DD-PBE0 on HSE06 geometries run on wurtzite aluminum nitride, Hf_Al–Ca_Al pair, charge +1, spin 1/2, about C1 symmetry, nucleus: Al with 4 N at 1.85 to 1.90 Å, 1.9 Å from the atom with the most spin, the higher in isotropic coupling's size of 2 such (remark: the isotropic part lacks core polarization) finished: isotropic ²⁷Al HFCC = -28.4 MHz, ²⁷Al anisotropic hyperfine constant b (A∥ = a + 2b) = 0.85 MHz